freestanding (111)-oriented HfO2 thin film 2 cation layers thick, cut from the ferroelectric orthorhombic Pca2_1 phase, bulk P ∥ c, 1×2 cell, 1 × (O²⁻ addition at the +P face, O²⁻ removal at the −P face) per 90 Å² cell, ±P as cut
functional: r2SCAN+rVV10
remark: not checked against measurements
ΔE_bulk of the parent phase relative to the m-phase (P21/c): 44.8 meV per cation